First-principles data

r2SCAN+rVV10 shifted to the HSE06 gap predicts that Rb3Bi3ZrS8 (R-3m) has a calculated onset–gap separation (E_onset − E_gap) of 0.34 eV, a direct absorption onset at α = 10 μm⁻¹ of 2.85 eV, a direct-transition absorption coefficient α(589 nm) of 0.00 per μm and a limiting efficiency of a 0.5-micrometre-thick solar cell based on the direct absorption spectrum of 6.3 %.

DFT-r2SCAN predicts that ordered Mg0.8Zn0.2O (C2/m) has a hole effective mass along the b axis of 0.94 m_e, a hole effective mass at 19 degrees from the direction perpendicular to the bc plane of 3.0 m_e and an effective mass of holes at 19° to the c-axis of 3.7 m_e.

DFT-r2SCAN gives Pt7Au (Fm-3m) a bulk elastic modulus of 256 GPa.

r2SCAN+U predicts that K2MgCrF6 (I4/mmm) has an energy separation between the spin-up and spin-down valence band maxima of 4.69 eV and an energy separation between the spin-up and spin-down conduction band minima of 0.90 eV.

DFT-r2SCAN gives Hf3Co8Ga (R3m) an electronic density of states N(EF) with SO coupling of 0.89 per eV per atom.

DFT-r2SCAN gives TiVWAl (F-43m) a formation energy from the elements of -0.24 eV atom⁻¹.

DFT-r2SCAN predicts that Nb6FeRu (I4/mmm) has a volume dependence of the magnetic moment, ∂ln m/∂ln V of 2.34 and a bulk modulus under hydrostatic loading of 192 GPa.

r2SCAN+rVV10 gives ordered SrTe0.8S0.2 (I4/mmm) an average Bader charge of Sr of 1.49 e, an average Bader charge of Te of -1.47 e and an average Bader charge of S of -1.56 e.

DFT-r2SCAN predicts that Ce5Mg41 (I4/m) has a nearest-neighbour spacing d(Mg–Mg) of 2.87 Å and a Ce–Mg nearest-neighbor distance of 3.42 Å.

DFT-r2SCAN predicts that Bi25O35(AsO4) (P1) has a n(As 4p) per atom summed over filled states of 1.2, an occupied As 4p band center relative to the Fermi level of -7.87 eV, a n(O 2p) per atom summed over filled states of 4.8 and an occupied O 2p band center relative to the Fermi level of -5.25 eV.

r2SCAN+rVV10 gives K2TiSeS2 (Cmcm) a me*[001] of 0.35 m_e, an effective electron mass in the a direction of 7.8 m_e and a b-axis electron effective mass of 17 m_e.

r2SCAN+U predicts that CaV3O8 (C2/m) has a net spin moment of 0.08 μB/atom.

DFT-r2SCAN predicts that NiPtP (P21/m) has an unscreened Drude plasma energy of 5.16 eV, an unscreened plasma energy (minimum over polarisation directions) of 4.85 eV, a lowest bulk plasmon energy of 20.31 eV, a −Re(ε)/Im(ε) at a wavelength of 633 nm of 0.08, a solar absorptance of an opaque sample of 44 % and a visible light transmittance of a 10 nm film of 28 %.

DFT-r2SCAN gives CaIrGe3 (I4mm) a bulk elastic modulus of 99 GPa.

r2SCAN+rVV10 predicts that C13H15O4P (P2_1) has an atomic volume of 9.0 Å³/atom.

DFT-r2SCAN gives Y2RhIrIn4 (Amm2) an ωp of 4.12 eV, a Fermi-surface rms average of vF of 5.05 ×10⁵ m/s, a figure of merit ρ0λ of 15.7 ×10⁻¹⁶ Ω m², a minimum unscreened plasma frequency of 3.89 eV, a maximum Drude plasma frequency of 4.30 eV and a best-axis ρλ of 15.0 ×10⁻¹⁶ Ω m².